Computed values

Task: estimate the PBE+U result for Ta3VO10 in Pm, monoclinic.
Answer: directional harmonic mean hole mass ⟨1/m_h*⟩⁻¹ 2.796 mₑ

Task: estimate the PW91 result for YLiTi2O6 in Pmn2_1, orthorhombic (remark: doubtful).
Answer: directional harmonic mean hole mass ⟨1/m_h*⟩⁻¹ 1.857 mₑ

Task: estimate the PBEsol result for a sheet of Ge2SbScSe5 (biaxial strain ε_∥ = -1%) (remark: doubtful).
Answer: directional harmonic mean hole mass ⟨1/m_h*⟩⁻¹ 0.221 mₑ

Q: What does WC give for YScAlN3 in P3m1, trigonal?
A: The directional harmonic mean hole mass ⟨1/m_h*⟩⁻¹ is 0.422 mₑ.

Q: What does SCAN give for Al2GaAs3 in I-4m2 (+3% biaxial strain in the (110) plane)?
A: The directional harmonic mean hole mass ⟨1/m_h*⟩⁻¹ is 0.181 mₑ, the ΔE vs. the undeformed cell is 15.02 meV per atom and the average in-plane stress (σ_xx + σ_yy)/2 (tensile > 0) is 3.350 GPa.

Task: estimate the RPBE result for ordered Na0.5Li0.5S in P6_3/mmc, hexagonal (uniaxial [1-100] strain of -1.6%) (remark: doubtful: the differences between the cells may be largely numerical noise or rounding).
Answer: directional harmonic mean hole mass ⟨1/m_h*⟩⁻¹ 0.781 mₑ

Q: What does r2SCAN give for K6ZnS4 in P63mc (+0.75% uniaxial strain along [11-20]) (remark: doubtful)?
A: The directional harmonic mean hole mass ⟨1/m_h*⟩⁻¹ is 1.579 mₑ.

Q: What does PBE+D3(BJ) give for ordered Cd0.5Zn0.5Ga2O4 in C2/m, monoclinic (biaxial ε_∥ = -1%, (001) plane) (remark: doubtful)?
A: The directional harmonic mean hole mass ⟨1/m_h*⟩⁻¹ is 1.625 mₑ.

Q: What does WC give for carobbiite (potassium fluoride) (remark: doubtful)?
A: The directional harmonic mean hole mass ⟨1/m_h*⟩⁻¹ is 2.729 mₑ.

Q: What does PBEsol give for Ba2SnS4 in Ama2?
A: The directional harmonic mean hole mass ⟨1/m_h*⟩⁻¹ is 0.722 mₑ.

Task: estimate the LDA result for ruthenium tetroxide in C2/c, monoclinic (biaxial ε_∥ = +1.5%, (100) plane) (remark: doubtful).
Answer: directional harmonic mean hole mass ⟨1/m_h*⟩⁻¹ 1.949 mₑ

Task: estimate the PBE result for BiSbS3 in C2, monoclinic (biaxial ε_∥ = +2.4%, (100) plane).
Answer: directional harmonic mean hole mass ⟨1/m_h*⟩⁻¹ 1.139 mₑ, ΔE vs. the undeformed cell 3.209 meV per atom and average in-plane stress (σ_xx + σ_yy)/2 (tensile > 0) 0.812 GPa